Calculated properties

| Crystal | Space group | Case | Method | Result |
|---|---|---|---|---|
| (0001)-oriented Mg$_3$Cd surface | P6$_3$/mmc | 10.2 Å thick layer | WC | workfunction 3.91 eV |
| iridium | - | thin film exposing the (111) face, ~11 Å thick, outermost Ir replaced by Rh | DFT (PBEsol) | nearest-neighbor distance averaged over all atoms 2.668 Å; distance between the outermost atomic planes 8.709 Å; distance from a substituted site to the nearest host atom in the film 2.660 Å |